Simulation summary

| formula | system | theory | unpaired electrons outside 4f shells (charge +1) | unpaired electrons outside 4f shells (charge 0) | unpaired electrons outside 4f shells (charge -1) |
|---|---|---|---|---|---|
| cubic Dy2O3 | Sr replacing Dy, on the 8a site with 6 O neighbours at a mean 2.28 Å | r²SCAN | 0.0 | 1 | 0.0 |